Simulation summary

Mg3SeS2 (space group Immm, no. 71) by DFT (r2SCAN) -> r2SCAN gap without the coupling 2.97 eV
MgRb3Br5 (space group I4/mcm, no. 140) by DFT (r2SCAN) -> r2SCAN gap without the coupling 4.43 eV